We ran HSE06 on r²SCAN geometries on an O atom (bonded to 3 Ga; 2.65 Å from the defect) at an O vacancy holding two H (charge +2; as one H on metal and a hydroxyl; the missing O was bonded to 3 Ga; nearest metals Ga at 1.8 Å, Ga at 1.8 Å, Ga at 2.6 Å, Ga at 3.1 Å and Ga at 3.5 Å) in amorphous Ga₂O₃ (remark: such values missed their lab check; a learned potential made the glass) and found that its C_Q(¹⁷O) is 5.95 MHz.

When the Σ11 (77-1)/(-5-57)[1-10] asymmetric tilt grain boundary in rock-salt TiN is calculated with DFT-PBEsol (remark: not checked against measurements), the interfacial work of separation is 3.94 J m-2.

We ran r²SCAN on r²SCAN+rVV10 geometries on an O atom (bonded to C, and to Al of the surface; one of 2 alike) of intact adsorbed W(CO)6 on pristine NiAl (110) facet (coverage 1.08 per nm²) (remark: at best metastable, as a reacted form is lower) and found that its Bader effective charge of oxygen in the ground state is -1.31 e, its O Bader charge (core-hole state, incl. hole charge) is -0.85 e and its extra electrons in the adsorbate's Bader volumes with the core hole relative to the ground state (overestimate of charge transfer) is 0.93.

We ran harmonic transition-state theory on RPBE//rev-vdW-DF2 on the reaction Al(CH3)I2* → AlI2* + CH3* on Al/Sc-terminated Al3Sc(111) and found that its log10 of the forward rate constant in s⁻¹ at 200 °C is 0.7, its log10 of the forward rate constant in s⁻¹ at 300 °C is 2.7, its log10 of the forward rate constant in s⁻¹ at 400 °C is 4.0, its log10 of the backward rate constant in site⁻¹ s⁻¹ at 300 °C and unit coverages is 7.7 and its log10 of the fraction of gas-phase collisions with the surface that lead to reaction at 300 °C is -5.3.

We ran RPBE//rev-vdW-DF2 on the conversion of adsorbed Ru(CH₂CHCHCH₂)(CO)₃ and adsorbed oxygen into adsorbed Ru(CH₂CHCHCH₂)(CO)₂ and adsorbed CO₂ on Ru(0001) (remark: this method puts whole depositions too far uphill) and found that its energy change of the surface reaction, each species adsorbed on its own is 1.13 eV.

We ran r²SCAN+rVV10 on Zn-substituted polar orthorhombic ZrO₂ with Zn on 9.38% of cation sites and 4.69% of the O sites vacant to compensate it (stress-free, one quasi-random Zr29Zn3O61 cell, lowest unconstrained path found for polarization reversal in 32 formula units) and found that its volume per cation at the transition state is 33.95 Å3 and its calculated bandgap energy (at the transition state) is 3.73 eV.

We ran PBEsol ΔSCF on r²SCAN geometries on a Cd substitutional on Hf in monoclinic HfO₂ (charge -2, atom: O with 2 Hf at 1.97 to 2.05 Å and 1 Cd at 2.19 Å, 2.2 Å from the defect) (remark: such values missed their lab check) and found that its O 1s core-level shift relative to the same site in the perfect crystal is -0.94 eV and its O 1s XPS chemical shift vs. the mean of all oxygen sites in the defect-free crystal is -1.17 eV.

When an In atom (bonded to 5 O; 3.37 Å from the defect) at an O vacancy holding one H (charge -1; as H on metal; the missing O was bonded to 3 In and 1 Ga; nearest metals In at 1.6 Å, In at 1.7 Å, In at 2.5 Å, In at 3.3 Å and In at 3.4 Å) in amorphous 4:1:1 indium-gallium-zinc oxide is calculated with LAK on r²SCAN geometries (remark: such values missed their lab check, which had only other elements; a learned potential made the glass; it may ionize in a larger cell; metals trap two of the electrons, and in HSE06 such forms are almost never as stable as charge +1), the indium-115 quadrupolar coupling C_Q is 173 MHz.

We ran DFT (r2SCAN) on GaN (P6₃mc) (wurtzite structure, in uniaxial strain normal to (10-10), lateral lattice held) and found that its small-strain longitudinal modulus is 361 GPa.

When a pair made of a missing N atom and a missing Si atom in sinoite (Si₂N₂O) (charge +1, spin 1, about C1 symmetry, nucleus: Si with 2 O at 1.63 to 1.64 Å and 2 N at 1.72 to 1.93 Å, part of the defect, 3.31 Å from the atom with the most spin) is calculated with DD-PBE0 on HSE06 geometries, the Voronoi atomic spin population ρ is 0.015 electrons.

When an O atom (bonded to 1 Ga and 3 Zn; 3.61 Å from the defect) at an O vacancy holding one H (charge -1; as H on metal; the missing O was bonded to 1 Ga and 2 Zn; nearest metals Ga at 1.5 Å, Zn at 1.7 Å, Zn at 1.8 Å, Zn at 2.7 Å and Ga at 3.3 Å) in amorphous 1:3:6 indium-gallium-zinc oxide is calculated with HSE06 on r²SCAN geometries (remark: such values missed their lab check; a learned potential made the glass; metals trap two of the electrons, and in HSE06 such forms are almost never as stable as charge +1; the sign means little, as η is near 1), the C_Q(¹⁷O) is 1.38 MHz.

We ran ωB97X-D3(BJ) on gaseous Sb(vinyl)2 (name: divinylantimony) and found that its distance from central Sb to ligand C is 2.105 Å and its ∠C–Sb–C is 95 °.